Q: What does DFT-HSE06 give for a defect pair of a Ti dopant on a Hf site and a C dopant on an O site in m-HfO₂ (charge -1, spin 1/2, on the O site with 4 Hf at a mean 2.20 Å, about C1 symmetry, nucleus: O with 3 Hf at 2.04 to 2.15 Å, 2.93 Å from the atom with the most spin) (remark: this charge is never the stable one)?
A: The p-orbital spin population in the atom's PAW sphere is 0.019 electrons.

Task: estimate the HSE06 on r²SCAN geometries result for BAs (F-43m) with 3.12% of the As atoms replaced by Si (1.1×10²¹ cm⁻³) (without spin-orbit coupling, periodic arrangement of neutral dopant atoms, undoped bulk r2SCAN cell dimensions) (remark: not checked against measurements).
Answer: valence band maximum relative to the Fermi level 0.380 eV and depth of EF below the CB edge 2.117 eV

Task: estimate the DFT-r2SCAN result for Ni dopant at the fcc-Cu Σ17[001](410) STGB (optimal segregation site, A = 0.79 nm² per solute atom).
Answer: solute-to-nearest-Cu distance for the Ni solute 2.46 angstrom, Bader partial charge of the Ni impurity atom -0.07 e and Voronoi polyhedral volume of the Ni solute atom 11.2 Å^3

Task: estimate the LC-ωPBE-D3(BJ)/SMD//B3LYP-D4 result for the aqueous oxidation of the Si-H bond of SiH2(NH2)-H (a cluster model of hydrogen-rich nitride or polysilazane) by peracetic acid (1 M etchant, +3 explicit H2O, multi-step oxidation) (remark: this method missed its lab check).
Answer: complexation free energy at 25 °C (reactant complex minus separated reactants) 19.5 kJ mol⁻¹, ΔG(separated reactants → intermediate adduct) at 25 °C -22.5 kJ mol⁻¹, relative Gibbs energy of TS2 at 25 °C (forming H–O, breaking Si–H and O–O, separated reactants = 0) 60.4 kJ mol⁻¹ and Gibbs free energy of the product complex relative to the separated reactants at 25 °C -461.9 kJ mol⁻¹

Q: What does HSE06 ΔSCF give for an O atom (bonded to 2 Zn at 1.98 to 2.00 Å and 2 In at 2.19 Å; 2.7 Å from the defect's centre; 6.4 Å into the amorphous InGaZnO4 from the interface) at interstitial O (charge -2; 4.4 Å into the amorphous InGaZnO4 from the interface) in a stack of amorphous SiO₂/amorphous InGaZnO₄ heterostructure (remark: atoms' shifts narrowly missed their lab check; one small model of the interface; atoms move off their sites; not converged with the cell's size)?
A: The O 1s core-level shift relative to the same atom in the defect-free structure is -0.53 eV.

Q: What does ωB97M-V with measured sublimation enthalpies and rev-vdW-DF2's formation energy of the solid give for the reaction Ni(EtCp)2(g) + 2 SiH3CH3(g) → NiSi2(s) + 2 cyclo[C(CHCH3)CHCHCHCH](g) + 3 H2(g) + 2 CH4(g) (remark: this method missed its lab check)?
A: The heat of reaction at 298 K (ΔH) is -0.14 eV.

Q: What does r²SCAN on r²SCAN+rVV10 geometries give for the reaction La-O + CH3OH → La-OCH3 + H-O of one molecule with one La-O bond in non-crystalline LaAlO₃ (one 2.37 Å La–O bond selected for low product energy, attacked La with 6 O neighbours, leaving O with 4 La neighbours at 96°, 115° and 138° to the bond) (remark: the same calculation in r2SCAN+rVV10 missed its lab check on reaction energies; a learned potential made the glass; other bonds change too; the search is unsure in glasses with a metal; the molecule splits at another bond first; the attacked bond doesn't fully break)?
A: The reaction energy relative to the gas-phase molecule and the pristine glass (negative = exothermic) is -0.86 eV.

Task: estimate the r²SCAN+rVV10//rev-vdW-DF2 result for atomic H adsorbed on Mo(321) precovered with 1.8 PhEt per nm² (1.67 nm² cell, PhEt: ethylbenzene) (remark: the same calculation in rev-vdW-DF2 missed its lab check on clean surfaces; the clean surface's cell may differ in width).
Answer: adsorption energy difference from the bare surface (positive if weaker) 0.03 eV

Q: What does r²SCAN ΔSCF on r²SCAN+rVV10 geometries give for a surface Zn atom (bonded to 4 O; 1.3 Å below the adsorbate-free surface's top heavy atom; one of 2 alike) beside intact adsorbed AlCl3 on hydroxylated wurtzite ZnO(0001), with 5.6 bridging OH per nm² (coverage 0.92 per nm²) (remark: its lab check passed, but had no case like this; the slab has an unscreened polarization field; partly dissociated, with a bond stretched by over 18%; the slab's own field lowers the top's lines by roughly 0.2 eV against the substrate's; its calibration, in a metal, may not carry over; at best metastable, as a reacted form is lower; a bond of the surface opens)?
A: The Zn 2p3/2 core-level binding energy (CLBE, from the surface's pre-adsorption vacuum level, aligned to one measured peak) is 1024.69 eV.

Q: What does DFT-r2SCAN give for the recoil ejection of H from the surface of β-Si₃N₄(0001) with 6.0 Si–H bonds and 6.0 NH groups per nm² (hydrogen at a depth of 0.37 Å from the slab's highest atom, attached through 1 H–N bond, recoiling perpendicularly outward, 0 K, 1.50 nm² cell) (remark: not checked against measurements)?
A: The unrelaxed binding energy of H (cost of removal as a neutral atom, all atoms fixed) is 4.82 eV.

Q: What does r²SCAN+rVV10 give for the band of the O-H stretch of OH bonded to Al and Hf (one mode per cell) at the reacting site after the step Hf-O-H* + AlMe3 → Hf-O-AlMe2* + CH4 (earlier: HfCl4 binds at O-H and loses Cl as HCl, then H2O replaces the grafted group's Cl with OH, releasing HCl (three times)) on α-cristobalite SiO2(101) with 4.9 single silanols per nm² (1.6 nm² cell) (remark: the product may have lower forms)?
A: The bond length averaged over the stretching bonds is 0.958 angstrom and the longitudinal Cartesian force constant between the bonded atoms is 51.0 eV/Å².

Q: What does r²SCAN on r²SCAN+rVV10 geometries give for the reaction Si-O + NH3 → Si-NH2 + H-O of one molecule with one Si-O bond in non-crystalline CaMgSi₂O₆ (at one 1.62 Å bond picked for a low transition state, with the attacked Si bonded to 4 O, and the leaving O to 1 Si, 2 Mg and 1 Ca at angles of 77°, 96° and 147° to the bond) (remark: not checked against measurements; a learned potential made the glass; other bonds change too; the search is unsure in glasses with a metal)?
A: The reactant complex energy with respect to the isolated molecule and the empty glass is -0.20 eV.